With r2SCAN+rVV10 on rescaled r2SCAN geometries, we obtain for I migration by the interstitial mechanism in RuSi (Pm-3m) (at rest I takes a site of Si and pushes that atom out) (remark: not checked against measurements; the small cell strains the interstitial, raising its energy; the small cell strains the saddle, raising its energy) an E_m (3D diffusion, without ZPE) of 1.84 eV and a migration energy E_m for three-dimensional diffusion including r2SCAN ZPE of 1.83 eV.
Calculations on He migration by the interstitial mechanism in TiAl3 (I4/mmm) with DFT-r2SCAN (remark: not checked against measurements) yield an E_m (3D diffusion, without ZPE) of 0.96 eV and a migration energy for three-dimensional diffusion including zero-point energy of 0.90 eV.
With DFT-r2SCAN, we obtain for P_i diffusion in Ta2N (P-31m) (resting state: P_N + kicked-out N) (remark: not checked against measurements; the lowest interstitial has a host atom off its site, which may take a high barrier to reach; in the undisturbed crystal it would dissolve less, bind to vacancies more strongly and perhaps move faster; reaching this path from the most stable site may cost more) an E_m (3D diffusion, without ZPE) of 3.29 eV and a migration energy for three-dimensional diffusion including zero-point energy of 3.28 eV.